Simulation summary

Task: estimate the GGA-PBE result for InGaAl2O6 (space group R3, no. 146).
Answer: mean atomic volume 10.2 Å^3/atom